Simulation summary

Calculations on Cs2NaTbCl6 (Fm-3m) with r2SCAN+rVV10 yield a depth of the hole polaron level of 2.92 eV and a self-trapped hole (STH) binding energy of 0.97 eV. With r2SCAN, we obtain for elpasolite Cs₂NaYBr₆ (Fm-3m) a depth of the hole polaron level of 2.49 eV and a self-trapped hole (STH) binding energy of 0.84 eV. Calculations on Ruddlesden–Popper NaNdTiO₄ (P4/nmm) with r2SCAN yield a depth of the hole polaron level of 1.24 eV and a self-trapped hole (STH) binding energy of 0.44 eV. Calculations on F4 K1 Pm1 (P4/mmm) with r2SCAN yield a depth of the hole polaron level of 4.32 eV and a self-trapped hole (STH) binding energy of 1.58 eV. Calculations on K2TiF6 (P63mc) with r2SCAN yield a depth of the hole polaron level of 4.65 eV and a self-trapped hole (STH) binding energy of 1.91 eV. Calculations on NaSbF6 (Fm-3m) with r2SCAN yield a depth of the hole polaron level of 4.31 eV and a self-trapped hole (STH) binding energy of 1.56 eV. With r2SCAN, we obtain for antiperovskite Li₃OCl a depth of the hole polaron level of 2.15 eV and a self-trapped hole (STH) binding energy of 0.79 eV. Calculations on K1 O2 Pr1 (R-3m) with r2SCAN yield a depth of the hole polaron level of 1.43 eV and a self-trapped hole (STH) binding energy of 0.53 eV. Calculations on F7 Sn1 Y1 (P2₁/c) with r2SCAN yield a depth of the hole polaron level of 4.32 eV and a self-trapped hole (STH) binding energy of 1.95 eV. Calculations on NdTaO4 (C2/c) with r2SCAN yield a depth of the hole polaron level of 1.66 eV and a self-trapped hole (STH) binding energy of 0.49 eV. With r2SCAN, we obtain for Ba3 Cl2 Dy2 O5 (I4/mmm) a depth of the hole polaron level of 1.88 eV and a self-trapped hole (STH) binding energy of 0.59 eV. With r2SCAN, we obtain for Cl4 Er1 Na1 (P2/c) a depth of the hole polaron level of 2.78 eV and a self-trapped hole (STH) binding energy of 1.06 eV. Calculations on Cl3 Rb1 Sr1 (Pnma) with r2SCAN+rVV10 yield a depth of the hole polaron level of 3.16 eV, a self-trapped hole (STH) binding energy of 1.21 eV and a hole polaron hopping barrier of 0.27 eV. With r2SCAN, we obtain for Br1 O4 Y3 (Cmcm) a depth of the hole polaron level of 1.56 eV and a self-trapped hole (STH) binding energy of 0.57 eV.